crystal & space group & case & theory & remark & surface energy [J/m2] \\
\hline
orthorhombic CoYbGe2(1 3 1) & Cmcm & treated as non-magnetic & r²SCAN & - & 1.1 \\
tetragonal HgMgSr2P2F2(1 0 3) & P-4m2 & - & r2SCAN+rVV10 & - & 0.9 \\
triclinic Nb4CuLa8Na3O24(0 1 -1) & P-1 & - & r²SCAN & - & 1.0 \\
orthorhombic AlTi3N(1 3 1) & Cmcm & - & r²SCAN & - & 2.3 \\
tetragonal SnAl3MgN5(3 1 0) & I-4 & - & r²SCAN & may be polar & 2.2 \\
cubic Sc8N7(1 0 0) & Fm-3m & - & r²SCAN & - & 1.3 \\
rhombohedral Ba2P(0001) & R-3m & - & r²SCAN & - & 0.2 \\
triclinic Sc3Ge6SbTe12(0 1 -1) & P-1 & - & r²SCAN & - & 0.2 \\